Simulation summary

Task: estimate the r2SCAN (our DFT code, free layers: 2, k points: 12, layers: 4) result for the O-covered Nb–Ir–Nb(110) surface under a strain of -2%.
Answer: adsorption energy of oxygen on increasing the coverage from 1/2 to 1 ML -4.07 eV

Task: estimate the the mean of r2SCAN and BEEF-vdW result for O$_{2}$ on Rh(111) at zero precoverage (remark: may be unconverged).
Answer: initial work function before O$_{2}$ adsorbs 5.24 eV

Task: estimate the the mean of r2SCAN and BEEF-vdW result for chemisorbed oxygen on Co(0001) with +2% lattice strain.
Answer: ΔE$_{ads}$(O, θ = 1/4 ML) -2.68 eV, incremental adsorption energy of O from 1/4 to 1/2 ML coverage -1.86 eV, adsorption energy of oxygen on increasing the coverage from 1/2 to 1 ML -1.03 eV, wavenumber of the perpendicular mode of adsorbed O at 1/4 ML 478 cm⁻¹ and E(swapped) − E(unswapped) for the top two layers under oxygen 0.00 eV per atom

Task: estimate the r2SCAN (VASP, on a learned potential's structure) result for B hopping along Si⁰-Si³⁺-S(for O) at a Si(110)/SiO2 interface, model F (entry 1: Si-Si 2.39 Å, Si-O-Si 120°) at -3.0% strain with charge +1.
Answer: final-state energy relative to the initial state of the hop 0.02 eV

Task: estimate the HSE06 result for Se hopping along Si⁴⁺-O-Al(for Si⁴⁺) in amorphous SiO2, model A (across 1: Si-O-Si 119°) at -2.1% strain with charge -1.
Answer: final-state energy relative to the initial state of the hop -0.430 eV

Q: What does r2SCAN give for silicon contacted by amorphous Ti$_{0.50}$Si$_{0.50}$ (wide sample 3) with the Si atom at site 6 of plane 2 (first neighbours: 2 Ti, 4 Si) replaced by Ga?
A: The volume increase due to the dopant is 5.39 Å³, the energy left over after taking out the dopant atom is 0.0015 eV and the absolute residual ΔV after dopant removal is 0.063 Å³.

Task: estimate the r2SCAN (CP2K, on a learned potential's structure, mesh ang: 28, transmission mesh ang: 130) result for the Ru (10$\bar{1}$1) GB with interstitial C (site 1, 2× supercell).
Answer: grain boundary specific resistivity 0.54 fΩ m²

Task: estimate the HSE06 result for arsenic diffusing via Si⁰–Si³⁺–O at the SiO$_{2}$/Si(001) interface (model A, entry 5, Si–Si bond length 2.33 Å, Si–O–Si bond angle 131°).
Answer: formation energy referenced to the atom in crystalline Si 1.80 eV, final-state energy relative to the initial state of the hop 2.78 eV and E$_{mig}$ 2.94 eV

Q: What does PET-MAD (a learned potential) give for a Σ19(116) grain boundary in Cu with O in hole 2 and C in hole 3 and S for its roomy atom?
A: The segregation energy normalized by the number of defects is -0.23 eV and the excess volume V$_{ex}$ is 0.948 Å.

Q: What does r2SCAN (CP2K, on a learned potential's structure, mesh ang: 28, transmission mesh ang: 130) give for the Ru(11$\bar{2}$2) GB?
A: The grain boundary specific resistivity is 0.396 fΩ m².

Q: What does r2SCAN (VASP) give for the oxygen left on a one-atom-thick rhodium overlayer on the (111) face of platinum by an exposure of 300 L to O$_{2}$ at 600 K?
A: The incremental adsorption energy per atom for the last O atoms is -1.77 eV and the mean ΔE$_{ads}$ per adsorbed O atom is -2.22 eV.

Q: What does LDA (SIESTA, on a learned potential's structure, single-ζ) give for a Σ9(221) coincidence-site-lattice boundary in copper hosting carbon in interstitial cavity no. 1?
A: The grain boundary specific resistivity is 0.521 fΩ m².

Task: estimate the kinetic Monte Carlo on the mean of r2SCAN and BEEF-vdW result for the oxygen left on a one-atom-thick platinum overlayer on the (111) face of iridium by an exposure of 3 L to O$_{2}$ at 250 K.
Answer: O coverage 0.00 ML

Q: What does r2SCAN (VASP, relaxed, k points: 4) give for the P dopant occupying the Ge position surrounded by 3 Ti and 2 Si within amorphous Ti$_{0.33}$(Si,Ge)0.67 in contact with Si$_{0.5}$Ge$_{0.5}$ (site 5 of sample 3)?
A: The segregation energy with respect to a bulk site is -1.32 eV, the Φ$_{Bn}$ shift is 0.05 eV and the volume increase due to the dopant is -2.81 Å³.

Q: What does r2SCAN (our DFT code, on a learned potential's structure, grain ang: 15, mesh ang: 45, relaxed ang: 11) give for a Σ13(134) W grain boundary with H at interstitial site 2?
A: The segregation energy normalized by the number of defects is -0.96 eV and the E$_{GB}$ is 1.96 J m⁻².

Task: estimate the LDA (CP2K, on a learned potential's structure, grid ry: 600, mesh ang: 28, transmission mesh ang: 130) result for a Σ9(221) grain boundary in Rh with Si in hole 2 and B for its roomy atom and Si for its tight atom.
Answer: grain boundary specific resistivity 0.804 fΩ m²

Q: What does HSE06 give for O migration along the O–Si⁴⁺–O path at the Si(001)/SiO$_{2}$ interface (model B, around site 12, Si–O–Si angles 138° and 133°)?
A: The E$_{mig}$ is 1.17 eV.

Q: What does r2SCAN (our DFT code, free layers: 2, k points: 12, layers: 4) give for oxygen on a monolayer of Re on Ru(0001)?
A: The ΔE$_{ads}$(O, θ = 1/4 ML) is -3.58 eV.

Task: estimate the HSE06 (CP2K, on a learned potential's structure) result for C hopping along O-Si⁴⁺-O at a Si(001)/SiO2 interface, model B (around 32: Si-O-Si 157° and 152°) at +4.0% strain.
Answer: formation energy referenced to the atom in crystalline Si 3.89 eV

Q: What does BEEF-vdW (VASP, free layers: 3, k points: 16, layers: 7) give for chemisorbed oxygen on Ag(111) with +5% lattice strain?
A: The ΔE$_{ads}$(O, θ = 1/4 ML) is -0.68 eV and the incremental adsorption energy of O from 1/4 to 1/2 ML coverage is 0.4 eV.

Q: What does r2SCAN (our DFT code, on a learned potential's structure, mesh ang: 32) give for a Σ13(510) Mo grain boundary with O at interstitial site 1?
A: The segregation energy normalized by the number of defects is -2.18 eV.

Q: What does r2SCAN give for a Σ19(331) grain boundary in Cu with O for its roomy atom and its tight atom taken out, in a 2-fold cell?
A: The excess volume V$_{ex}$ is 0.427 Å and the grain boundary specific resistivity is 0.783 fΩ m².

Task: estimate the r2SCAN (VASP, free layers: 2, k points: 18, layers: 4) result for oxygen on a monolayer of Al on Ag on Al(111) at +2% strain.
Answer: ΔE$_{ads}$(O, θ = 1/4 ML) -4.61 eV and incremental adsorption energy of O from 1/4 to 1/2 ML coverage -4.97 eV

Q: What does CCSD(T) at the basis limit give for H$_{3}$C-SiH$_{3}$ bond activation by insertion of B(OCH$_{3}$)?
A: The ΔE‡_ins is 107.48 kJ mol⁻¹, the reaction energy E$_{rxn}$ is -204.66 kJ mol⁻¹ and the ΔE$_{ST}$ of the inserting species is 293.07 kJ mol⁻¹.

Task: estimate the CCSD(T) (Psi4, basis: cc-pV(T+d)Z) result for H$_{3}$CH$_{2}$Si-NHSiH$_{3}$ bond activation by insertion of AlH.
Answer: dissociation energy of the complex back to reactants 37.45 kJ mol⁻¹

Task: estimate the HSE06+SOC result for S substituting for Si on the film side of the interface between Si and amorphous Ti$_{0.50}$Si$_{0.50}$ (sample 7, site 11, coordinated by 7 Ti and 2 Si).
Answer: segregation energy with respect to a bulk site -2.53 eV and Φ$_{Bn}$ shift 0.000 eV

Q: What does r2SCAN (our DFT code, on a learned potential's structure, mesh ang: 32, spin orbit: True) give for structure II of the Σ27(552) boundary in tungsten co-substituted with fluorine on the loose site and hydrogen on the tight site?
A: The segregation energy normalized by the number of defects is -0.78 eV.

Task: estimate the LDA (CP2K, on a learned potential's structure, f shell: True) result for W Σ11(332) GB + B_i (site 2) + O_i (site 3) + Si_W (loose site).
Answer: grain boundary specific resistivity 1.453 fΩ m²

Task: estimate the r2SCAN result for the amorphous Ti$_{0.50}$(Si,Ge)0.50 contact to Si$_{0.5}$Ge$_{0.5}$ with Ge replaced by S at film site 3 (neighbouring atoms 4 Ti and 3 Si, wide sample 3).
Answer: volume increase due to the dopant 5.28 Å³, energy left over after taking out the dopant atom 0.24 eV and absolute residual ΔV after dopant removal 1.1 Å³

Q: What does r2SCAN (our DFT code, on a learned potential's structure, mesh ang: 24) give for the S-doped Cu Σ3(112) GB (substitution at the open site)?
A: The segregation energy normalized by the number of defects is -0.33 eV.

Task: estimate the HSE06 (CP2K, on relaxed structures, arrangements: 3, test path: True) result for Si hopping along Si²⁺-O-Si³⁺ at a Si(110)/SiO2 interface, model D (across 12: Si-O-Si 134°) at -0.1% strain.
Answer: E$_{mig}$ 1.27 eV

Task: estimate the r2SCAN (CP2K, relaxed, basis: DZVP, spin orbit: False) result for Ga migration in the +1 charge state along the O-Si⁴⁺-O path at the Si(110)/SiO$_{2}$ interface (model E, around site 30, Si-O-Si angles 169° and 150°).
Answer: formation energy (references: atom in bulk crystalline Si, host with the same charge) 2.43 eV